| compound | symmetry | case | method | remark | change in the work function from the clean surface's [eV] |
|---|---|---|---|---|---|
| cubic copper (Cu) | Fm3̄m, no. 225 | solute element Zn at the (111)-oriented free surface, Zn dopant occupying a surface Cu lattice site in the middle of the terrace, one dopant per 7.6 Å step length, non-reconstructed (332) vicinal slab, 11.7 Å terraces, close-packed B-step with a triangular microfacet | PBEsol | converged only to about 0.04 eV | 0.03 |
| cubic tungsten (W) | Im3̄m, no. 229 | atomic H_ads on the (110) face, unreconstructed vicinal (5 4 1̄) surface, steps along [11̄1], terrace width 11.6 Å, one H per 8.2 Å of step length, H at a mid-terrace site coordinated to 3 terrace W | PBEsol | converged only to about 0.04 eV | -0.03 |